{"compound": "NaAs", "space_group": "P4/mmm", "method": "GGA-PBEsol", "wavenumber of the lowest-lying optical phonon at the Brillouin zone centre (negative if imaginary) [cm^-1]": 140.7}
{"compound": "MoReSe4", "space_group": "P-6m2", "method": "LDA", "remark": "doubtful: it includes the strain energy of another functional's geometry", "ΔEf [eV/atom]": -0.4}
{"compound": "Co4GeSi3", "space_group": "R3", "system": "-0.5% biaxial strain in the (0001) plane", "method": "GFN1-xTB (tight binding)", "cell volume per atom [Å³ per atom]": 12}
{"compound": "Hf3V2Se10", "space_group": "P-3m1", "system": "+3% biaxial strain in the (0001) plane", "method": "PBE+D3(BJ)", "out-of-plane strain ε⊥ for the (0001) orientation [%]": -1.388}
{"compound": "TaMoS3Te", "space_group": "P3m1", "method": "rev-vdW-DF2", "density of states within about 0.2 eV of the Fermi energy [states/eV per atom]": 0.463}
{"compound": "BaAg2S2", "space_group": "P-3m1", "method": "PBE+D3(BJ)", "ΔEf [eV/atom]": -1.0}
{"compound": "LaLuTaNbO8", "space_group": "P2", "system": "+2% biaxial strain in the (010) plane", "method": "PBE0@PBE", "calculated energy gap [eV]": 6.2}
{"compound": "CdSnCu2S4", "space_group": "C2", "method": "revPBE", "remark": "doubtful: it includes the strain energy of another functional's geometry", "ΔEf [eV/atom]": -0.2}